- polar orthorhombic ZrO2 whose cation sites are 3.12% Y and 3.12% Ga, with 1.56% of the O sites vacant to compensate, cell and ions relaxed to zero stress, single Zr30YGaO63 SQS cell: r2SCAN+rVV10 crystallographic density 5.962 g/cm³, effective polar phonon wavenumber 292 1/cm
- solid-state Mo2Cl10, crystalline molecular solid, Pnma symmetry, primitive-cell Z = 4: rev-vdW-DF2 (remark: the crystal's electronic state is unsure) dens. 3.027 g/cm³, smallest lattice constant 6.021 Å, second-shortest cell length 11.345 Å, largest of the lattice parameters a, b and c 17.553 Å
- monoclinic P21/c ZrO2, lattice-matched to the polar phase's (011) plane under 0% biaxial strain, in its own preferred orientation by energy: r2SCAN+rVV10 crystallographic density 5.619 g/cm³, effective polar phonon wavenumber 300 1/cm
- t-HfO2:Sr (P42/nmc) with 3.12% Sr on the cation sublattice and 1.56% charge-compensating V_O on the O sublattice, lattice-matched to the polar phase's (001) plane under -2% biaxial strain, own minimum-energy orientation, cation disorder from a single Hf31SrO63 SQS: r2SCAN+rVV10 (remark: the tetragonal cell is distorted, and is tetragonal only on average) crystallographic density 10.570 g/cm³, effective polar phonon wavenumber 247 1/cm
- Ni5Al3 (Cmmm), antisite disorder, long-range order parameter 0.76, where 1 is ordered and 0 random: GGA-PBEsol (remark: a cell changed shape, which a film might not allow) volumetric mass density 6.80 g/cm³, volumetric strain with respect to the ideal crystal with an equal number of sites (error bar of at least 0.5 percentage points) 1.3 %
- borosilicate glass with an atomic ratio B:Si = 4:15 (modeled as Si30B8O72), sampled over 5 simulation boxes of 110 atoms: r2SCAN+rVV10 (remark: the glass is a bond-switching model) density 2.19 g/cm³
- solid Si3NH9 (SMILES [SiH3]N([SiH3])[SiH3]), molecular crystal, space group P-1, Z = 2 in the primitive cell: rev-vdW-DF2 dens. 1.154 g/cm³, frequency of the lowest optical mode at the Γ point 40 1/cm
- amorphous phase of Ru80P20, nspin = 1: r²SCAN (remark: not checked against measurements; a learned potential made the glass) mass-to-volume ratio 10.66 g/cm³, density of states at the Fermi level 0.82 states/(eV atom)